Computed values

| compound | symmetry | system | theory | remark | result |
|---|---|---|---|---|---|
| gas-phase dissociative electron attachment e⁻ + iPr → C3H6 + H⁻ | - | parent molecule: isopropyl radical | PBE0-D3(BJ)//ωB97X-D3(BJ) | not checked against measurements | thermochemical threshold energy at 0 K 1.08 eV |
| InGaZnO4 | P2/m | Co on Ga's site, with its cations ordered, in its lowest form at each charge | DD-r²SCAN | the supercell may bias an open shell's anisotropy; not checked against measurements | lowest principal value of the elastic dipole (positive if it expands the crystal) (charge -1, Fermi level at the valence band top) -0.1 eV; middle principal value of the elastic dipole (positive if it expands the crystal) (charge -1, Fermi level at the valence band top) 3.6 eV; highest principal value of the elastic dipole (positive if it expands the crystal) (charge -1, Fermi level at the valence band top) 6.7 eV |
| the reaction CH3C(CH)CHC(CH2)CH3* + O* → CH3C(C)CHC(CH2)CH3* + OH* on Ru(0001) | - | - | harmonic transition-state theory on optB88-vdW//rev-vdW-DF2 | the same calculation in rev-vdW-DF2 missed its lab check on barriers | log10 of the forward rate constant in s⁻¹ (200 °C, per site at unit coverages) -0.9; log10 of the forward rate constant in s⁻¹ (300 °C, per site at unit coverages) 1.7; log10 of the forward rate constant in s⁻¹ (400 °C, per site at unit coverages) 3.4; log10 of the backward rate constant in s⁻¹ (300 °C, per site at unit coverages) 3.8 |
| a-In–Ga–Zn–O with cation ratio In:Ga:Zn = 2:2:1 | - | O atom (of a hydroxyl; neighbours Ga at 1.99 Å (which has 4 O), In at 2.24 Å (6 O), In at 2.25 Å (6 O); H at 0.988 Å; 0.99 Å from the defect) at interstitial H (charge +1; as a hydroxyl; nearest metals In at 2.6 Å, Ga at 2.6 Å, In at 2.7 Å, Ga at 2.7 Å and Ga at 3.0 Å), 1 eV smearing, energy calibration from the experimental ZnO peak position | LAK with a full core hole on r²SCAN geometries | not checked against measurements; a learned potential made the glass | peak cross-section of the O K-edge absorption (1st of 2 peaks) 1.26 Mb; peak cross-section of the O K-edge absorption (2nd of 2 peaks) 1.03 Mb |
| perovskite BaTiO3 with 1 Y for Ti and 1 F for O in 8 formula units | - | lowest arrangement found, stress-free, space group P1 | PBEsol | not checked against measurements | lowest zone-center optical phonon (40-atom cell, no LO-TO splitting) 84 cm-1; highest zone-center optical phonon (40-atom cell, no LO-TO splitting) 794 cm-1 |
| metathesis reaction RuOF4 + AlH3 → RuH(O)F3 + AlH2F in the gas phase | - | - | ωB97M-V//ωB97X-D3(BJ) | not checked against measurements; a species has a lower, rearranged form | reaction enthalpy at 298 K -229.2 kJ/mol; Gibbs energy of reaction at 100 °C and 1 bar -240.1 kJ/mol; Gibbs energy of reaction at 200 °C and 1 bar -243.0 kJ/mol; Gibbs energy of reaction at 300 °C and 1 bar -245.8 kJ/mol; Gibbs energy of reaction at 400 °C and 1 bar -248.6 kJ/mol |
| a-In–Ga–Zn–O with cation ratio In:Ga:Zn = 4:1:1 | - | O atom (bonded to 3 In; 2.96 Å from the defect) at interstitial H (charge +1; as a hydroxyl; nearest metals In at 2.4 Å, In at 2.6 Å, In at 2.7 Å, Zn at 2.7 Å and In at 3.1 Å) | r²SCAN | not checked against measurements; a learned potential made the glass; without the cell's charged background, about 0.2 eV higher per unit of positive charge; with the core hole its sign may differ | initial-state O 1s binding-energy shift (relative to its element's mean in the defect-free film) -0.20 eV; initial-state O 1s binding-energy shift (relative to the same atom without the defect) 0.18 eV |
| homogeneous gas reaction MoOF4 + H → MoOF3 + HF (abstraction by H) | - | - | PBE0-D3(BJ) on a saddle from the learned potential OrbMol-v2 | not checked against measurements; DFT didn't confirm this saddle | transition-state electronic energy relative to the separated reactants (doublet path) 63.7 kJ/mol |
| α-cristobalite SiO2(101) with 4.9 single silanols per nm² | - | N atom (in C6H17N3Sn; bonded to 2 C and Sn; accepting an H bond from O; one of 3 alike) of the adsorbed product of the step O-Sn(NMe2)3* + H → O-Sn(NMe2)2(NMeCH2)* + H2 (earlier: Sn(NMe2)4 binds at O-H and loses NMe2 as HNMe2), coverage 0.61 per nm² | r²SCAN ΔSCF on r²SCAN+rVV10 geometries | not checked against measurements; the product may have lower forms | initial-state part of the N 1s shift (relative to N bonded to 2 C and Sn in gaseous Sn(NMe2)4) 1.69 eV |
| Al-site Sc at the [001] symmetric tilt Σ5 (210) boundary in the L1₂ intermetallic Al3Sc | - | segregation site: Al, 1.9 Å from the GB plane, GB area per antisite atom 1.12 nm² | r²SCAN | not checked against measurements | segregation energy from a substitutional site in bulk Al3Sc (negative if bound) -0.46 eV |
| GaN (P63mc) at a doping level of 2.7×10²¹ cm⁻³ (6.25% substitution of Ga by Sn) | - | neutral dopants on a regular lattice, r2SCAN cell of the dopant-free crystal, SOC off | TASK on r²SCAN geometries | not checked against measurements | dopant scattering potential for electrons (rms matrix element times cell volume, between states 0.61 Å⁻¹ apart and 1.21 eV from the band edge) 130 eV Å³ |
| hexagonal pentatitanium trisilicide | P63/mcm | interstitial oxygen (O_i) diffusion | RPBE on rescaled r²SCAN geometries | not checked against measurements | migration barrier for diffusion in three dimensions (without zero-point energy) 4.34 eV; migration barrier for diffusion in three dimensions (with zero-point energy from r2SCAN) 4.33 eV |